Calculated properties

We ran r²SCAN on MgAuP (No. 194) (external pressure of 8 GPa) and found that its DOS near EF (about ±0.2 eV) is 0.121 states/eV per atom.
When As4Te3 (No. 166) (under biaxial strain of -1.6% in the (0001) plane) is calculated with LDA (remark: doubtful), the DOS near EF (about ±0.2 eV) is 0.106 states/eV per atom.
When AgCu (P4/mmm) is calculated with r²SCAN, the DOS near EF (about ±0.2 eV) is 0.273 states/eV per atom.
We ran HISS on Hf4Mn (I4/m) and found that its DOS near EF (about ±0.2 eV) is 0.689 states/eV per atom.
We ran GGA-PBEsol on Ti3Sn (No. 221) (+1.6% biaxial (001) strain at constant perpendicular cell length) (remark: doubtful: the average over energy may be far from the value at the Fermi level itself, and can even change the other way) and found that its DOS near EF (about ±0.2 eV) is 1.483 states/eV per atom.
When Mo2Ir3 (No. 156) (external pressure of 12 GPa) is calculated with SCAN, the DOS near EF (about ±0.2 eV) is 0.706 states/eV per atom.
We ran HSE12 on Hf5C4O (R-3m) (-1% uniaxial strain along [11-20]) and found that its DOS near EF (about ±0.2 eV) is 0.223 states/eV per atom.
We ran r²SCAN on Ir2Si (No. 225) and found that its DOS near EF (about ±0.2 eV) is 0.799 states/eV per atom, its Fermi-surface average of vF is 6.686 10⁵ m/s, its Voigt–Reuss–Hill shear modulus is 71.06 GPa, its Hill-averaged Young's modulus is 196.4 GPa, its νH is 0.382 and its aggregate compressional wave velocity VP is 4.904 km/s.
We ran HSE12s on Sr2IrCoSi2 (P-4m2) and found that its DOS near EF (about ±0.2 eV) is 0.386 states/eV per atom.
We ran PBEsol+SOC on Ca2Zn5Al2 (P4/mmm) (on the lattice of Ca2Ag5Al2) (remark: doubtful) and found that its DOS near EF (about ±0.2 eV) is 0.424 states/eV per atom.
We ran GGA-PBEsol on LaZnAl2Si (No. 107) and found that its DOS near EF (about ±0.2 eV) is 0.487 states/eV per atom.
We ran r2SCAN+rVV10 on NbMn2Te6 (No. 12) (+1.6% biaxial (010) strain at constant perpendicular cell length) and found that its DOS near EF (about ±0.2 eV) is 0.609 states/eV per atom, its spin polarization near EF is 5.87 % and its maximum atom-resolved spin moment is 3.414 μB.
We ran r²SCAN on Fe7Sn (No. 139) and found that its DOS near EF (about ±0.2 eV) is 0.513 states/eV per atom, its spin polarization near EF is -31.89 % and its maximum atom-resolved spin moment is 2.660 μB.
When η-AuSn4 (No. 68) (starting from the Aba2 structure) is calculated with LAK, the DOS near EF (about ±0.2 eV) is 0.379 states/eV per atom.
We ran rMS-RPBEl on Ta3TiC2Pb2 (No. 156) (in the unit cell of Ta3TiC2Ge2) and found that its DOS near EF (about ±0.2 eV) is 0.339 states/eV per atom.
When Nb2Rh (Fmmm) is calculated with r²SCAN, the DOS near EF (about ±0.2 eV) is 0.946 states/eV per atom, the Fermi-surface average of vF is 4.474 10⁵ m/s, the Voigt–Reuss–Hill shear modulus is 54.02 GPa, the Hill-averaged Young's modulus is 149.1 GPa, the νH is 0.381 and the aggregate compressional wave velocity VP is 5.380 km/s.